Calculated properties

formula  case  functional  remark  result
gas-phase reaction Mo(N(CH3)2)4 + Al(CH3)3 → Mo(N(CH3)2)3(CH3) + Al(N(CH3)2)(CH3)2  -  transition-state theory with Eckart tunneling on r2SCAN-D4//ωB97X-D3(BJ)  not checked against measurements; overstated, as the saddle lies below the reactants  log10 of the rate constant in cm³ molecule⁻¹ s⁻¹ (100 °C, high-pressure limit) -16.1; log10 of the rate constant in cm³ molecule⁻¹ s⁻¹ (200 °C, high-pressure limit) -15.8; log10 of the rate constant in cm³ molecule⁻¹ s⁻¹ (300 °C, high-pressure limit) -15.6; log10 of the rate constant in cm³ molecule⁻¹ s⁻¹ (400 °C, high-pressure limit) -15.4
CO on the Si-terminated RhSi(011) surface (MnP type, axes b < a < c) with a precoverage of 15.2 Si per nm²  simulation cell of 1.58 nm² in the surface plane  RPBE//rev-vdW-DF2  the same calculation in rev-vdW-DF2 missed its lab check on clean surfaces; the surface itself rearranges  adsorption energy (negative if bound) -0.01 eV; change in adsorption energy from the clean surface (positive if weaker) 0.80 eV